Simulation summary

## tetragonal HfCu2 intermetallic (I4/mmm)
DFT-LDA results
average DOS within approximately ±0.2 eV of the Fermi level: 0.487 states/eV per atom
mean carrier speed at the Fermi energy: 2.817 10⁵ m/s

## hexagonal magnesium iridium rhodium germanide (Mg4IrRhGe2) (P-6m2)
HSE06 hybrid DFT results
average DOS within approximately ±0.2 eV of the Fermi level: 0.243 states/eV per atom

## tetragonal Hf2ZnIn intermetallic (P4/mmm), (110) face, film 8.5 angstroms in thickness
HISS results
average DOS within approximately ±0.2 eV of the Fermi level: 0.820 states/eV per atom

## tetragonal Y5GaAl4 intermetallic (P4/mmm)
HSE12s results
average DOS within approximately ±0.2 eV of the Fermi level: 0.319 states/eV per atom

## tetragonal vanadium oxide (VO) (P4/nmm)
r2SCAN meta-GGA results
average DOS within approximately ±0.2 eV of the Fermi level: 0.668 states/eV per atom
mean carrier speed at the Fermi energy: 3.798 10⁵ m/s

## Nb6MoRu (I4/mmm), (100) surface, 6.8 Å film
r2SCAN meta-GGA results
remark: doubtful
average DOS within approximately ±0.2 eV of the Fermi level: 0.990 states/eV per atom

## Sc2RuSn intermetallic, (110) slab, slab thickness of about 9 Å, indexed in the ordered cell, Ru atoms nearest the surface replaced with Ni
DFT (PBEsol) results
average DOS within approximately ±0.2 eV of the Fermi level: 0.727 states/eV per atom

## tetragonal LaScIn intermetallic (P4/nmm), (001) face, film 7.8 angstroms in thickness
PBEsol+SOC results
remark: doubtful
average DOS within approximately ±0.2 eV of the Fermi level: 1.394 states/eV per atom

## orthorhombic manganese boride (MnB4) (Pnnm), (010) face, film 8.0 angstroms in thickness
HSE06 hybrid DFT results
average DOS within approximately ±0.2 eV of the Fermi level: 0.118 states/eV per atom
spin polarization near the Fermi level: 4.14 %
maximum site-projected spin moment: 2.281 Bohr magnetons

## tetragonal lanthanum rhodium antimonide (LaRhSb2) (P4/nmm)
r2SCAN+D3(BJ) results
average DOS within approximately ±0.2 eV of the Fermi level: 0.697 states/eV per atom

## rhombohedral Ru2PtNi intermetallic (R3m), (11-20) face, film 4.0 angstroms in thickness
r2SCAN meta-GGA results
average DOS within approximately ±0.2 eV of the Fermi level: 1.497 states/eV per atom

## tetragonal palladium zirconium arsenide (PdZrAs2) (P4/nmm), (100) face, film 7.7 angstroms in thickness
r2SCAN+D3(BJ) results
average DOS within approximately ±0.2 eV of the Fermi level: 0.585 states/eV per atom